formula & system & functional & remark & shortest bond length Ir-Ir [Å] & longest bond length Ir-Ir [Å] & bond length Ir-C (to the adsorbate) [Å] \\
\hline
adsorbate-free Ir(111) & surface Ir atom (bonded to 9 Ir, and to C of the adsorbate; 0.1 Å above the adsorbate-free surface's top heavy atom; one of 3 alike) beside intact adsorbed dicobalt hexacarbonyl tert-butylacetylene, surface coverage 0.63 nm⁻² & r2SCAN+rVV10 & partly dissociated, with a bond stretched by over 18%; at best metastable, as a reacted form is lower & 2.67 & 2.84 & 1.98 \\